HSE06 gives a pair made of Mg incorporated on the Hf sublattice and Si incorporated on the Hf sublattice (Mg_Hf–Si_Hf) in monoclinic HfO2 (space group No. 14) (remark: some electrons of Mg_Hf–Si_Hf(-3) may be the host's own; some electrons of Mg_Hf–Si_Hf(-4) may be the host's own; Mg_Hf–Si_Hf(-4) may not be converged) a transition level above valence band (-3/-4) of 5.61 eV and a transition level below conduction band (-3/-4) of 0.08 eV.